{"compound": "amorphous SiO2 surface bearing 4.1 Si-CH3 groups per square nanometer", "system": "etch step (*O)3Si(CH3) + H2O(g) → (*O)2Si(CH3)(OH) + *OH (H2O breaking the Si-O back bond), at the Si that starts bonded to O at 1.61, O at 1.64, O at 1.66 and C at 1.84 Å, whose 1.66 Å bond breaks, 1.45 nm² cell", "method": "HSE06-D3(BJ)//r2SCAN+rVV10 with a ωB97M-V cluster correction", "remark": "r2SCAN+rVV10 missed its lab check on barriers; may include the release of crowding strain; one patch of a glass that a learned potential made; one site of one small amorphous model", "activation barrier (from the adsorbed state) [eV]": 1.69, "transition-state energy (relative to the separated reactants) [eV]": 1.30, "reverse barrier [eV]": 2.34}